Calculated properties

crystal  symmetry  method  result
InAuTeSe  P4mm  SevenNet-0 (machine-learned potential)  lowest optical phonon at the zone centre (negative if imaginary) -73.66 cm⁻¹
Sn₃Ag₄Ba₂As  P4̄m2  DFT-PBEsol  volume 25.2 Å³ per atom